Computed values

- amorphous In-Ga oxide (In:Ga = 1:2), O atom (bonded to 1 In and 2 Ga; 2.40 Å from the defect) at an O vacancy holding one H (charge -1; as H on metal; the missing O was bonded to 1 In and 3 Ga; nearest metals Ga at 1.7 Å, Ga at 1.9 Å, Ga at 2.2 Å, In at 2.5 Å and Ga at 3.4 Å): HSE06 on r2SCAN geometries (remark: such values missed their lab check; a learned potential made the glass; it may ionize in a larger cell; metals trap two of the electrons, and in HSE06 such forms are almost never as stable as charge +1) ¹⁷O quadrupole coupling constant (C_Q) 5.47 MHz
- amorphous phase of InGaZnO₄ (270 K/ps quench), O atom (bonded to 2 In and 1 Ga; to 2 In, 1 Ga and 1 Zn without the defect; 2.64 Å from the defect) at an O vacancy with one H 3.0 Å away (charge -1; as H on metal; the missing O was bonded to 1 In, 1 Ga and 1 Zn; the metals nearest to the vacant site are Zn at 1.6 Å, In at 2.0 Å, Ga at 2.5 Å, Zn at 3.1 Å and Zn at 3.5 Å): HSE06 on r2SCAN geometries (remark: such values missed their lab check; a learned potential made the glass; it may ionize in a larger cell; metals trap two of the electrons, and in HSE06 such forms are almost never as stable as charge +1; includes a lasting rearrangement of the glass) ¹⁷O quadrupole coupling constant (C_Q) -2.86 MHz
- Ga-Zn-O in the amorphous phase (Ga:Zn at. ratio 1:1), O atom (bonded to 2 Ga and 2 Zn; to 2 Ga and 1 Zn without the defect; 3.11 Å from the defect) at interstitial H (charge +1; as a hydroxyl; nearest metals Zn at 2.2 Å, Zn at 2.5 Å, Ga at 2.7 Å, Zn at 2.7 Å and Ga at 2.8 Å): HSE06 on r2SCAN geometries (remark: such values missed their lab check; a learned potential made the glass; includes a lasting rearrangement of the glass) ¹⁷O quadrupole coupling constant (C_Q) 4.27 MHz
- amorphous In2O3, O atom (bonded to 4 In; 3.86 Å from the defect) at an O vacancy (charge +2; the missing O was bonded to 3 In; nearest metals In at 2.3 Å, In at 2.3 Å, In at 2.6 Å, In at 3.0 Å and In at 3.5 Å): LAK on r2SCAN geometries (remark: such values missed their lab check; a learned potential made the glass; includes a lasting rearrangement of the glass) ¹⁷O quadrupole coupling constant (C_Q) -2.62 MHz
- In-Ga-O in the amorphous phase (In:Ga at. ratio 1:5), O atom (bonded to 3 Ga at 1.85 to 1.99 Å), quenched structure 5, no defects: LAK on r2SCAN geometries (remark: such values missed their lab check; a learned potential made the glass) ¹⁷O quadrupole coupling constant (C_Q) 5.23 MHz
- amorphous Ga-Zn oxide (Ga:Zn = 2:1), O atom (bonded to 3 Ga at 1.86 to 1.90 Å) (the lower in coupling of 2 such), defect-free, quenched sample 6: LAK on r2SCAN geometries (remark: such values missed their lab check; a learned potential made the glass) ¹⁷O quadrupole coupling constant (C_Q) 4.98 MHz
- In-Ga-O in the amorphous phase (In:Ga at. ratio 3:1), O atom (bonded to 3 In at 2.04 to 2.09 Å), quenched structure 8, no defects: LAK on r2SCAN geometries (remark: such values missed their lab check; a learned potential made the glass) ¹⁷O quadrupole coupling constant (C_Q) 4.74 MHz
- amorphous multicomponent oxide with In, Ga and Zn cations in a mole ratio of 3:1:1, O atom (bonded to 3 In and 1 Ga; 3.28 Å from the defect) at interstitial H (charge -1; as H on metal; nearest metals In at 1.9 Å, In at 2.0 Å, Zn at 2.7 Å, Ga at 2.9 Å and In at 3.4 Å): DFT-r2SCAN (remark: such values missed their lab check; a learned potential made the glass; usually not the lowest form at this charge) ¹⁷O quadrupole coupling constant (C_Q) 3.79 MHz, asymmetry parameter η of the electric field gradient tensor 0.57
- amorphous Ga-Zn oxide (Ga:Zn = 5:1), O atom (bonded to 3 Ga; 2.89 Å from the defect) at interstitial H (charge +1; as a hydroxyl; nearest metals Ga at 2.4 Å, Ga at 2.4 Å, Ga at 2.8 Å, Zn at 2.9 Å and Ga at 3.0 Å): DFT-r2SCAN (remark: such values missed their lab check; a learned potential made the glass) ¹⁷O quadrupole coupling constant (C_Q) 6.14 MHz, asymmetry parameter η of the electric field gradient tensor 0.22
- amorphous multicomponent oxide with In, Ga and Zn cations in a mole ratio of 1:1:2, O atom (bonded to 1 In, 1 Ga and 2 Zn; 3.30 Å from the defect) at an O vacancy (charge 0; the missing O was bonded to 1 Ga and 3 Zn; nearest metals Ga at 1.4 Å, Zn at 1.7 Å, Zn at 1.7 Å, Zn at 2.3 Å and Zn at 3.3 Å): HSE06 on r2SCAN geometries (remark: such values missed their lab check; a learned potential made the glass) ¹⁷O quadrupole coupling constant (C_Q) 2.97 MHz
- amorphous In-Zn oxide (In:Zn = 5:1), O atom (bonded to 4 In; 3.17 Å from the defect) at an O vacancy with one H 2.3 Å away (charge -1; as H on metal; the missing O was bonded to 1 In and 2 Zn; the metals nearest to the vacant site are Zn at 1.5 Å, Zn at 1.6 Å, In at 1.8 Å, In at 3.0 Å and In at 3.7 Å): HSE06 on r2SCAN geometries (remark: such values missed their lab check; a learned potential made the glass; it may ionize in a larger cell; metals trap two of the electrons, and in HSE06 such forms are almost never as stable as charge +1) ¹⁷O quadrupole coupling constant (C_Q) 1.83 MHz
- amorphous In-Ga oxide (In:Ga = 2:1), O atom (bonded to 2 In and 1 Ga; 3.75 Å from the defect) at an O vacancy holding two H (charge 0; as two H on metals; the missing O was bonded to 2 In and 1 Ga; nearest metals Ga at 1.9 Å, In at 2.0 Å, In at 2.1 Å, In at 3.4 Å and In at 3.8 Å): LAK on r2SCAN geometries (remark: such values missed their lab check; a learned potential made the glass; the structure isn't a minimum in HSE06; includes a lasting rearrangement of the glass) ¹⁷O quadrupole coupling constant (C_Q) 3.90 MHz
- In-Zn-O in the amorphous phase (In:Zn at. ratio 2:1), O atom (bonded to 4 In; 2.77 Å from the defect) at interstitial H (charge -1; as H on metal; nearest metals In at 1.8 Å, Zn at 2.2 Å, Zn at 2.5 Å, In at 2.7 Å and In at 3.0 Å): DFT-r2SCAN (remark: such values missed their lab check; a learned potential made the glass; usually not the lowest form at this charge; includes a lasting rearrangement of the glass) ¹⁷O quadrupole coupling constant (C_Q) 2.17 MHz, asymmetry parameter η of the electric field gradient tensor 0.47
- amorphous In-Ga-Zn oxide (In:Ga:Zn = 1:4:1), O atom (bonded to 2 Ga and 1 Zn; 3.23 Å from the defect) at interstitial H (charge +1; as a hydroxyl; nearest metals Zn at 2.5 Å, Ga at 2.5 Å, Ga at 2.6 Å, Zn at 2.6 Å and Ga at 2.7 Å): HSE06 on r2SCAN geometries (remark: such values missed their lab check; a learned potential made the glass) ¹⁷O quadrupole coupling constant (C_Q) -3.76 MHz
- amorphous multicomponent oxide with In, Ga and Zn cations in a mole ratio of 1:1:4, O atom (bonded to 1 In and 2 Zn; 3.03 Å from the defect) at interstitial H (charge -1; as a hydroxyl; nearest metals Zn at 2.5 Å, Zn at 2.5 Å, In at 2.7 Å, Zn at 2.7 Å and Zn at 2.8 Å): DFT-r2SCAN (remark: such values missed their lab check; a learned potential made the glass; metals trap two of the electrons, and in HSE06 such forms are almost never as stable as charge +1; includes a lasting rearrangement of the glass) ¹⁷O quadrupole coupling constant (C_Q) 4.36 MHz, asymmetry parameter η of the electric field gradient tensor 0.30
- amorphous multicomponent oxide with In, Ga and Zn cations in a mole ratio of 5:1:6, O atom (bonded to 1 In, 1 Ga and 1 Zn; 3.04 Å from the defect) at interstitial H (charge +1; as a hydroxyl; nearest metals Zn at 2.4 Å, Ga at 2.6 Å, Zn at 2.6 Å, Zn at 2.7 Å and In at 2.8 Å): LAK on r2SCAN geometries (remark: such values missed their lab check; a learned potential made the glass) ¹⁷O quadrupole coupling constant (C_Q) 4.60 MHz
- amorphous multicomponent oxide with In, Ga and Zn cations in a mole ratio of 1:2:1, O atom (bonded to 3 Ga; 2.43 Å from the defect) at interstitial H (charge +1; as a hydroxyl; nearest metals Ga at 2.5 Å, In at 2.7 Å, In at 3.0 Å, Zn at 3.0 Å and Ga at 3.1 Å): HSE06 on r2SCAN geometries (remark: such values missed their lab check; a learned potential made the glass) ¹⁷O quadrupole coupling constant (C_Q) 4.13 MHz
- amorphous Ga-Zn oxide (Ga:Zn = 1:5), O atom (bonded to 4 Zn; 2.99 Å from the defect) at an O vacancy holding two H (charge +2; as one H on metal and a hydroxyl; the missing O was bonded to 4 Zn; nearest metals Zn at 1.9 Å, Zn at 2.0 Å, Zn at 2.4 Å, Zn at 2.7 Å and Zn at 3.5 Å): HSE06 on r2SCAN geometries (remark: such values missed their lab check; a learned potential made the glass) ¹⁷O quadrupole coupling constant (C_Q) -1.99 MHz
- amorphous In-Ga-Zn oxide (In:Ga:Zn = 2:3:1), O atom (bonded to 2 In and 1 Ga; 2.60 Å from the defect) at an O vacancy holding two H (charge +2; as one H on metal and a hydroxyl; the missing O was bonded to 2 In and 2 Ga; nearest metals Ga at 1.9 Å, Ga at 2.4 Å, In at 2.5 Å, In at 3.0 Å and In at 3.4 Å): DFT-r2SCAN (remark: such values missed their lab check; a learned potential made the glass) ¹⁷O quadrupole coupling constant (C_Q) 6.23 MHz, asymmetry parameter η of the electric field gradient tensor 0.21
- In-Zn-O in the amorphous phase (In:Zn at. ratio 1:3), O atom (bonded to 2 In and 2 Zn; 3.18 Å from the defect) at interstitial H (charge -1; as a hydroxyl; nearest metals Zn at 2.3 Å, Zn at 2.4 Å, Zn at 2.5 Å, Zn at 2.5 Å and Zn at 2.5 Å): DFT-r2SCAN (remark: such values missed their lab check; a learned potential made the glass; it may ionize in a larger cell; metals trap two of the electrons, and in HSE06 such forms are almost never as stable as charge +1) ¹⁷O quadrupole coupling constant (C_Q) 1.99 MHz, asymmetry parameter η of the electric field gradient tensor 0.83
- amorphous In-Ga oxide (In:Ga = 1:1), O atom (bonded to 1 In and 2 Ga; 3.22 Å from the defect) at interstitial H (charge +1; as a hydroxyl; nearest metals Ga at 2.4 Å, Ga at 2.5 Å, Ga at 2.5 Å, Ga at 2.6 Å and In at 3.2 Å): DFT-r2SCAN (remark: such values missed their lab check; a learned potential made the glass) ¹⁷O quadrupole coupling constant (C_Q) 3.47 MHz, asymmetry parameter η of the electric field gradient tensor 0.51
- Ga-Zn-O in the amorphous phase (Ga:Zn at. ratio 1:2), O atom (bonded to 1 Ga and 2 Zn at 1.80 to 1.92 Å), quenched structure 3, no defects: LAK on r2SCAN geometries (remark: such values missed their lab check; a learned potential made the glass) ¹⁷O quadrupole coupling constant (C_Q) 4.25 MHz
- In-Zn-O in the amorphous phase (In:Zn at. ratio 1:5), O atom (bonded to 1 In and 3 Zn at 1.96 to 2.22 Å), quenched structure 6, no defects: LAK on r2SCAN geometries (remark: such values missed their lab check; a learned potential made the glass) ¹⁷O quadrupole coupling constant (C_Q) 2.73 MHz
- amorphous multicomponent oxide with In, Ga and Zn cations in a mole ratio of 3:2:1, O atom (bonded to 2 Ga and 1 Zn; 3.28 Å from the defect) at an O vacancy holding one H (charge -1; as H on metal; the missing O was bonded to 1 In, 2 Ga and 1 Zn; nearest metals Ga at 1.8 Å, In at 1.9 Å, Ga at 2.3 Å, Zn at 2.3 Å and Ga at 3.5 Å): HSE06 on r2SCAN geometries (remark: such values missed their lab check; a learned potential made the glass; metals trap two of the electrons, and in HSE06 such forms are almost never as stable as charge +1) ¹⁷O quadrupole coupling constant (C_Q) 3.69 MHz